First-principles data

Formula	Symmetry	Method	Lightness (L*)	a*	CIELAB yellow-blue coordinate b*	C* value in CIELAB color space
rhombohedral CaMg$_2$Au$_2$In$_2$	No. 166	DFT-r2SCAN	76	10	0.00	10
orthorhombic Sc$_2$Ir$_2$Zn	No. 71	DFT-r2SCAN	73	3	0.00	3
IrBi₃	Im-3, #204	r²SCAN+rVV10	81	1	0.00	1
BaIr2B2	Fddd	DFT-r2SCAN	71	-1	-4	4
hexagonal La$_3$NiPt$_2$Sn$_3$	No. 189	DFT-r2SCAN	75	5	1	5
tetragonal Sc$_5$Ir$_4$Pd	No. 123	DFT-r2SCAN	77	5	21	21
tetragonal Ba$_2$Au$_3$GaSn$_4$	No. 115	DFT-r2SCAN	78	1	1	1
tetragonal CaSc$_4$Pt$_5$	No. 123	DFT-r2SCAN	80	-1	25	25
cubic ScFe$_4$Al	No. 216	DFT-r2SCAN	79	0.00	4	4
Ag4SF2	P2/m	DFT-r2SCAN	53	1	-4	4
Ba2PdPt4Ge3	P-4m2	DFT-r2SCAN	75	-3	4	5
tetragonal CaY$_2$Cu$_2$	No. 127	DFT-r2SCAN	82	-2	16	16
rhombohedral CuTi$_4$S$_8$	No. 166	DFT-r2SCAN	67	-2	8	8
D022 NbNi$_3$	-	DFT-r2SCAN	82	-1	-2	2
tetragonal PdPt$_7$Bi$_2$P$_2$	No. 139	DFT-r2SCAN	82	2	2	3
Ru	R-3m	DFT-r2SCAN	89	-1	-1	1
tetragonal LaFe$_2$Ge$_2$	No. 139	DFT-r2SCAN	73	0.00	4	4
Ta5MnFe4	P4/mmm	DFT-r2SCAN	79	0.00	0.00	0.00
orthorhombic Sr$_2$Ca$_2$Mg$_3$	No. 65	DFT-r2SCAN	80	-1	2	2
cubic Th$_3$Co$_3$Sb$_4$	No. 220	DFT-r2SCAN	73	1	-3	3
rhombohedral BaAg$_6$In$_{12}$	No. 166	DFT-r2SCAN	92	1	2	2
monoclinic NaV$_2$Cl$_6$	No. 12	r²SCAN+U	39	-3	0.00	3
monoclinic Ra$_3$In$_2$Bi$_4$	No. 12	r²SCAN+rVV10	71	-1	-2	2
tetragonal NiBi$_4$	No. 125	r²SCAN+rVV10	85	0.00	0.00	0.00